An O atom (bonded to 2 In and 2 Ga at 2.06 to 2.42 Å) in InGaZnO₄ in the amorphous phase (defect-free, melt-quenched sample 1) was studied in r²SCAN with semicore states (remark: such values missed their lab check; a learned potential made the glass), where its NQCC C_Q for ¹⁷O equals 3.49 MHz.

Within r²SCAN+rVV10, one CH4 molecule in regular-density glassy SiO₂ (structure created by bond switching) (at the migration bottleneck of one glass model, inside a ring with 8 Si and 8 O members, centred 2.13 Å from the nearest atom before gas insertion, tightest contact 2.18 Å from guest H to host O) (remark: not checked against measurements; the glass is a bond-switching model) is found to have a permeation energy barrier ΔE_perm (top of the easiest pathway through the glass, with the free gas as zero) of 1.35 eV, an ETS − E_min for diffusion (TS: highest point of the easiest path through the glass, min: lowest-energy site) of 1.66 eV and a permeation-barrier zero-point correction ΔE_ZPE of 0.14 eV.

Within r2SCAN, the Ti interstitial (Tiᵢ) in 4H-SiC (total magnetization (μB): 1 for q = +3, 2 for q = +2) (remark: the carrier changes its orbital on the way; such barriers missed their lab check, and real ones can be far lower) is found to have a Marcus-theory energy barrier to electron capture, initial charge +3 of 2.41 eV and a Marcus barrier height for hole trapping at the defect with charge +2 of 0.00 eV.

the reaction Mo(NH)F5* → MoNF5* + H* on Mo/N-terminated β-Mo2N(001) was studied in rev-vdW-DF2 (remark: this method puts whole depositions too far uphill), where its ΔEr (each adsorbed species calculated separately) equals -0.60 eV.